Computed values

YAuC in P63/mmc by r2SCAN -> density 9.98 g/cm^3, DOS at the Fermi level 0.28 per eV per atom